With PBEsol, we obtain for In3AlP2As2 (Cm) a unit-cell parameter a of 13.74 Å, a unit-cell edge length b of 4.146 Å, a cell parameter along the c axis of 7.197 Å, a ρ of 4.797 g/cm^3, an average distance from each atom to its closest neighbor of 2.485 Å and a β (conventional cell) of 100.1 °.

Calculations on Si replacing Ga (site 1 of 4) in δ-gallium selenide (12.5% Si doping) with rev-vdW-DF2 yield a unit-cell parameter a of 3.819 Å, a cell parameter along the c axis of 31.65 Å, a mean distance between the dopant and its 4 nearest neighbours of 2.419 Å and a change in cell volume per atom of 0.090 %.

With PBEsol, we obtain for Zr3Cu2Zn (Fd-3m) a unit-cell parameter a of 11.73 Å.

Calculations on CsCl-type TiOs with PBEsol yield a unit-cell parameter a of 3.061 Å, a ρ of 13.79 g/cm^3, an average distance from each atom to its closest neighbor of 2.651 Å and a mean interatomic distance between osmium and its 8 nearest neighbouring atoms of 2.651 Å. Experiment gives it a = 3.081 Å (B2).

Calculations on Al replacing Sn in SnSi7 (P3m1) (sublattice concentration 1/4) with PBEsol yield a unit-cell parameter a of 3.885 Å, a cell parameter along the c axis of 13.04 Å, a mean distance between the dopant and its 4 nearest neighbours of 2.411 Å and a change in cell volume per atom of -1.210 %.

With PBE, we obtain for InAlO3 (R3c) a unit-cell parameter a of 5.199 Å and a cell parameter along the c axis of 13.52 Å.

With PBEsol, we obtain for CoNiSi2 (P4/mmm) a unit-cell parameter a of 2.768 Å, a cell parameter along the c axis of 5.551 Å, a ρ of 6.784 g/cm^3, an average distance from each atom to its closest neighbor of 2.391 Å and a separation of the closest pair of atoms of 2.383 Å.

With PBE, we obtain for Te substituting for Cl in Mg2PCl (R3m) (1 in 7) a unit-cell parameter a of 4.221 Å, a cell parameter along the c axis of 20.88 Å, a mean distance between the dopant and its 4 nearest neighbours of 2.815 Å and a change in cell volume per atom of 3.216 %.